Simulation summary

TaGaOCl4 (C2) by r²SCAN+rVV10 → electron effective mass 1.13 m_e
SSb2SeTe (Cc, no. 9) by PBEsol → electron effective mass 0.19 m_e
Ca6OSSi2 (C2/m, no. 12) by PBEsol → electron effective mass 0.22 m_e
K2SiH6 (P-3m1) by r²SCAN+D3(BJ) → electron effective mass 0.44 m_e
SnSiS2Se2 (C2) by HSE06 (remark: doubtful) → electron effective mass 0.99 m_e
Cd2GeTe4 (I-4) by PBEsol → electron effective mass 0.07 m_e
Ga3O14Si2TaZn3 (P321, no. 150) by LDA → electron effective mass 0.34 m_e
CdGa2Se2 (R-3m) by r2SCAN (remark: doubtful) → electron effective mass 0.15 m_e
ordered LiGaSe0.5Te1.5 (C2, no. 5) by LDA (remark: doubtful) → electron effective mass 0.45 m_e
GaLiSSe (I212121, no. 24) by rev-vdW-DF2 → electron effective mass 0.27 m_e
GeN4Sc2Zn (I-4, no. 82) by vdW-DF3-opt1 → electron effective mass 1.21 m_e
ordered HfTa0.5Nb2.5S6 (P1, no. 1) by LDA → electron effective mass 0.53 m_e